Calculated properties

At the r2SCAN level, tetragonal Sr$_{2}$Rh$_{4}$Sn$_{3}$As (P-4m2, no. 115) shows a hyperbolic spectral bandwidth Δ(ħω) of 0.00 eV and an avg. Im ε$_{inter}$ for λ from 800 to 2500 nm of 39.
According to r2SCAN, trigonal V$_{4}$Zn$_{2}$CN (P-3m1, no. 164) has a logarithmic derivative of the magnetic moment with respect to volume of 7.10 and a bulk modulus (K) of 170 GPa.